Computed values

harmonic transition-state theory on rev-vdW-DF2 run on bond scission in AlI₃* forming AlI₂* + I* on Al-terminated θ-CuAl₂(001) after preadsorption of 8.2 Cl atoms nm⁻², 1.46 nm² cell (remark: this method missed its lab check on clean surfaces' barriers; the surface itself rearranges; the layer rearranges into a higher form than its reference, and a lower one may exist; any barrier to entering the layer is left out; may be too fast, as any rise to the separated fragments isn't counted) finished: log10 of the reactive sticking coefficient at 300 °C, neglecting site blocking by the layer = -4.3
HSE06 ΔSCF on r2SCAN geometries run on wurtzite BeO, F_O–Li_Be, charge 0, atom: F with 3 Be at 1.74 to 1.78 Å and 1 Li at 1.85 Å, part of the defect (remark: such values missed their lab check, which had only other elements) finished: F 1s binding energy minus that of fluorine substituting for oxygen in charge state +1 = -0.60 eV
r2SCAN+rVV10 run on hydroxylated monoclinic HfO2(-111), with 2.3 terminal OH and 2.3 bridging OH per nm², surface Hf atom (bonded to 6 O, and to O of the adsorbate; 1.8 Å below the adsorbate-free surface's top heavy atom) beside the adsorbed product of the step O-SiH2(NHtBu)* + H2O → O-SiH2(OH)* + tBuNH2 (earlier: SiH2(NHtBu)2 binds at O-H and loses NHtBu as tBuNH2), coverage 0.76 per nm² (remark: the product may have lower forms) finished: smallest bond length d(Hf–O) = 2.03 angstrom, max. Hf-O bond distance = 2.29 angstrom, Hf(surface)-O(adsorbate) bond distance = 2.24 angstrom
r2SCAN molecular dynamics run on F/Cu(111) at a coverage of 6.1 atoms/nm², recoil ejection of Cu from the surface, kick along the outward normal to the Cu atom, which has 9 Cu-Cu and 1 Cu-F bonds to the surface and lies 1.44 Å below the highest atom, 0.66 nm² cell at 0 K, one trajectory after a recoil of 5.739 eV (remark: may be off, as the trajectory didn't conserve energy well) finished: backward pull on the Cu atom 14.01 fs into the trajectory = 2.07 eV/Å, backward pull on the Cu atom 25.89 fs into the trajectory = 1.66 eV/Å, backward pull on the Cu atom 41.42 fs into the trajectory = 1.17 eV/Å, backward pull on the Cu atom 58.59 fs into the trajectory = 1.37 eV/Å, backward pull on the Cu atom 74.61 fs into the trajectory = 1.42 eV/Å, backward pull on the Cu atom 97.49 fs into the trajectory = 0.84 eV/Å